First-principles data

Q: What does DFT (r2SCAN) give for an O atom (bonded to 1 In and 2 Zn; to 1 In, 1 Ga and 2 Zn without the defect; 3.46 Å from the defect) at an O vacancy holding one H (charge -1; as H on metal; the missing O was bonded to 1 In, 2 Ga and 1 Zn; nearest metals Zn at 1.6 Å, In at 2.0 Å, Ga at 2.3 Å, In at 3.2 Å and Ga at 3.4 Å) in amorphous InGaZnO4 with a low mass density of 5.24 g cm⁻³ (remark: such values missed their lab check; a learned potential made the glass; it may ionize in a larger cell; metals trap two of the electrons, and in HSE06 such forms are almost never as stable as charge +1)?
A: The electric quadrupole coupling constant C_Q of the O-17 nucleus is 4.25 MHz and the η (EFG) is 0.17.

Q: What does DFT (r2SCAN) give for an O atom (bonded to 1 In and 2 Ga; 3.10 Å from the defect) at an O vacancy (charge 0; the missing O was bonded to 3 Ga; nearest metals Ga at 1.6 Å, Ga at 1.7 Å, Ga at 2.4 Å, Ga at 2.8 Å and Ga at 3.2 Å) in amorphous mixed oxide of indium, gallium and zinc in the atomic proportions 1:4:1 (remark: such values missed their lab check; a learned potential made the glass)?
A: The electric quadrupole coupling constant C_Q of the O-17 nucleus is 5.36 MHz and the η (EFG) is 0.42.

Task: estimate the LAK on r2SCAN geometries result for an O atom (bonded to 2 In and 1 Ga at 1.83 to 2.11 Å) in amorphous mixed oxide of indium, gallium and zinc in the atomic proportions 3:1:2 (defect-free, melt-quenched sample 2) (remark: such values missed their lab check; a learned potential made the glass).
Answer: electric quadrupole coupling constant C_Q of the O-17 nucleus -4.42 MHz

Task: estimate the LAK on r2SCAN geometries result for an O atom (bonded to 2 In and 1 Ga at 1.83 to 2.13 Å) (the higher in coupling of 2 such) in amorphous mixed oxide of indium, gallium and zinc in the atomic proportions 10:1:1 (defect-free, melt-quenched sample 1) (remark: such values missed their lab check; a learned potential made the glass).
Answer: electric quadrupole coupling constant C_Q of the O-17 nucleus 4.26 MHz

Q: What does LAK on r2SCAN geometries give for an O atom (bonded to 1 In, 1 Ga and 1 Zn; 3.31 Å from the defect) at an O vacancy (charge 0; the missing O was bonded to 3 In and 1 Zn; nearest metals Zn at 1.8 Å, In at 1.9 Å, In at 2.1 Å, In at 2.2 Å and In at 3.6 Å) in amorphous In-Ga-Zn oxide (In:Ga:Zn = 2:1:1) (remark: such values missed their lab check; a learned potential made the glass; includes a lasting rearrangement of the glass)?
A: The electric quadrupole coupling constant C_Q of the O-17 nucleus is 4.08 MHz.

Q: What does DFT (r2SCAN) give for an O atom (bonded to 3 Ga; 3.84 Å from the defect) at interstitial H (charge -1; as a hydroxyl; nearest metals In at 2.6 Å, In at 2.8 Å, Ga at 2.9 Å, Ga at 3.0 Å and Ga at 3.4 Å) in amorphous InGaO_x (In/Ga = 1/2) (remark: such values missed their lab check; a learned potential made the glass; metals trap two of the electrons, and in HSE06 such forms are almost never as stable as charge +1)?
A: The electric quadrupole coupling constant C_Q of the O-17 nucleus is 5.57 MHz and the η (EFG) is 0.57.

Task: estimate the r2SCAN with semicore states result for an O atom (bonded to 3 In at 2.05 to 2.19 Å) in amorphous mixed oxide of indium, gallium and zinc in the atomic proportions 5:1:3 (defect-free, melt-quenched sample 3) (remark: such values missed their lab check; a learned potential made the glass).
Answer: electric quadrupole coupling constant C_Q of the O-17 nucleus 6.10 MHz

Task: estimate the HSE06 on r2SCAN geometries result for an O atom (bonded to 1 In and 3 Zn; 3.43 Å from the defect) at an O vacancy (charge 0; the missing O was bonded to 3 In and 1 Zn; nearest metals In at 2.0 Å, In at 2.0 Å, In at 2.7 Å, Zn at 2.7 Å and Zn at 2.9 Å) in amorphous InZnO_x (In/Zn = 1/3) (remark: such values missed their lab check; a learned potential made the glass; it may ionize in a larger cell).
Answer: electric quadrupole coupling constant C_Q of the O-17 nucleus 4.17 MHz

Task: estimate the LAK on r2SCAN geometries result for an O atom (bonded to 2 In and 2 Ga; 2.85 Å from the defect) at interstitial H (charge -1; as H on metal; nearest metals In at 1.8 Å, In at 2.1 Å, Ga at 2.9 Å, In at 3.0 Å and Ga at 3.4 Å) in amorphous mixed oxide of indium, gallium and zinc in the atomic proportions 2:3:1 (remark: such values missed their lab check; a learned potential made the glass; usually not the lowest form at this charge).
Answer: electric quadrupole coupling constant C_Q of the O-17 nucleus 3.34 MHz

Q: What does DFT (r2SCAN) give for an O atom (bonded to 3 In; 3.00 Å from the defect) (the lower in coupling of 2 such) at interstitial H (charge -1; as H on metal; nearest metals In at 1.8 Å, Ga at 2.7 Å, In at 2.9 Å, Ga at 3.3 Å and Ga at 3.7 Å) in amorphous mixed oxide of indium, gallium and zinc in the atomic proportions 2:2:1 (remark: such values missed their lab check; a learned potential made the glass; usually not the lowest form at this charge; includes a lasting rearrangement of the glass)?
A: The electric quadrupole coupling constant C_Q of the O-17 nucleus is 3.79 MHz and the η (EFG) is 0.58.

Q: What does LAK on r2SCAN geometries give for an O atom (bonded to 3 In; 3.43 Å from the defect) at an O vacancy holding one H (charge +1; as H on metal; the missing O was bonded to 4 In; nearest metals In at 2.1 Å, In at 2.2 Å, In at 2.8 Å, Zn at 3.2 Å and In at 3.2 Å) in amorphous InZnO_x (In/Zn = 1/1) (remark: such values missed their lab check; a learned potential made the glass; includes a lasting rearrangement of the glass)?
A: The electric quadrupole coupling constant C_Q of the O-17 nucleus is 5.18 MHz.

Task: estimate the LAK on r2SCAN geometries result for an O atom (bonded to 3 In and 1 Ga at 1.85 to 2.35 Å) in amorphous mixed oxide of indium, gallium and zinc in the atomic proportions 4:1:1 (defect-free, melt-quenched sample 3) (remark: such values missed their lab check; a learned potential made the glass).
Answer: electric quadrupole coupling constant C_Q of the O-17 nucleus 3.29 MHz

Q: What does HSE06 on r2SCAN geometries give for an O atom (bonded to 1 In, 1 Ga and 2 Zn; 2.80 Å from the defect) at an O vacancy holding one H (charge -1; as H on metal; the missing O was bonded to 2 Ga and 1 Zn; nearest metals Ga at 1.6 Å, Zn at 2.0 Å, In at 3.0 Å, Zn at 3.2 Å and Zn at 3.4 Å) in amorphous mixed oxide of indium, gallium and zinc in the atomic proportions 1:1:2 (remark: such values missed their lab check; a learned potential made the glass; it may ionize in a larger cell; metals trap two of the electrons, and in HSE06 such forms are almost never as stable as charge +1; includes a lasting rearrangement of the glass)?
A: The electric quadrupole coupling constant C_Q of the O-17 nucleus is 2.29 MHz.